Formula, Space group, Case, experimental value, Theory, Computed band gap [eV]
magnesium lutetium scandium boride MgLuScB₆, P6̄m2, -, -, AM05, 0.00
nickel selenide, R3̄m, "2D sheet, number of layers: 1", -, HSE06+D3(BJ), 0.00
indium aluminum phosphide In₂AlP₃, Cm, "(010) facet, t_film = 6.1 Å", -, HSE12, 1.36
lanthanum scandium nickel sulfide LaScNiS₃, P2₁/m, "(010) facet, t_film = 9.3 Å", -, r2SCAN meta-GGA, 0.00
strontium hafnium telluride Sr₂HfTe₄, Pbam, "(100) facet, t_film = 8.2 Å", -, HSE06 hybrid DFT, 1.69
chalcopyrite copper gallium telluride, I4̄2d, -, band gap 1.23 eV (chalcopyrite), DFT (PBEsol), 0.36
Al6 As2 P1 Sb3, Cm, -, -, DFT (PBEsol), 0.81
niobium zinc silicide Nb₄ZnSi, P4/mcc, "(101) facet, t_film = 3.9 Å", -, HSE12, 0.00